Crystal  Space group  Method  Remark  Energy of formation [eV/atom]  expt.
TlTeH  P-1  DFT (LDA)  -  -0.1  -
Hg1 Na4 P2  R3̄m  PET-OMAD-S (machine-learned potential)  -  -0.3  -
Cd5S3Se2  I-4m2  r²SCAN+D3(BJ)  doubtful: it includes the strain energy of another functional's geometry  -0.8  -
C1 Hf1 N1 Nb1  R3m  RPA@r²SCAN  -  -1.2  -
As1 F6 O2 P1  P1̄  DFT (LDA)  doubtful: it includes the strain energy of another functional's geometry  -2.4  -
Hf2 In1 N1  R3̄m  DFT (r2SCAN)  -  -1.1  -
Y3Sc2AlN6  Cmmm  DFT (PBEsol)  -  -1.7  -
HfZrZnGa  I-4m2  PET-OMAD-S (machine-learned potential)  -  -0.4  -
GaAlAs2  P21/m  hybrid DFT (HSE06)  doubtful: it includes the strain energy of another functional's geometry  -0.3  -
Al2 B2 N5 Y1  Imm2  SCAN  doubtful: it includes the strain energy of another functional's geometry  -1.1  -
Ga5N4P  R3m  hybrid DFT (HSE06)  -  -0.4  -
Ba1 Hf1 Nb1 O6 Sr1  F4̄3m  DFT (LDA)  doubtful: it includes the strain energy of another functional's geometry  -3.4  -
Co7Al  Fm-3m  optB88-vdW  -  -0.1  -
ordered PdGe₀.₄Si₀.₆  P4/mmm  r²SCAN+rVV10  -  -0.2  -
In3GaSbPAs2  Cm  hybrid DFT (HSE06)  -  -0.3  -
Ba2 Cu1 O4 Zn1  P4/mmm  DFT (r2SCAN)  -  -2.0  -
Ge9 Si1 Sn2  P3m1  SevenNet-0 (machine-learned potential)  -  0.0  -
GeTiN2O  I4mm  SevenNet-0 (machine-learned potential)  -  -1.2  -
Hf2Ti4CN3  C2  PET-OMat-S (machine-learned potential)  -  -1.4  -
Ge1 Nb1 Ti1  Ima2  hybrid DFT (HSE06)  doubtful: it includes the strain energy of another functional's geometry  -0.6  -
Al2 Cd1 Se1 Te3  P1  DFT (PBEsol)  -  -0.5  -
Cu1 Sn1 Zr6  Pm3̄  DFT (PBEsol)  -  -0.2  -
ordered In₀.₈Al₀.₂As  Imm2  SG4  -  -0.2  -
ordered NaKS₀.₅Se₀.₅  P4mm  DFT (LDA)  doubtful: it includes the strain energy of another functional's geometry  -0.9  -
stannite Ag₂CdSnSe₄  -  hybrid DFT (HSE06)  -  -0.4  Ag2CdSnSe4 (orthorhombic, Cmc21): formation enthalpy -300.8 kJ/mol (298 K, EMF)
ordered Rb₂Te₀.₅Se₀.₅  P4/mmm  PBEsol+D3(BJ)-ATM  -  -1.0  -
Cd2 Se1 Te2 Zn1  Cmc2₁  DFT (PBEsol)  -  -0.4  -
ordered MgS₀.₈Se₀.₂  C2/m  DFT (r2SCAN)  -  -1.6  -
Pt1 W1  P1̄  DFT (PBEsol)  -  -0.2  -
Se4 Sr1  Cmmm  hybrid DFT (HSE06)  doubtful: it relaxed to a cell whose proportions differ from the given one's by over 8%  -0.7  -
Au1 Ba2 Mg1  Amm2  DFT (r2SCAN)  -  -0.4  -
C1 Ge1 Sn6  P3m1  optB86b-vdW  -  0.5  -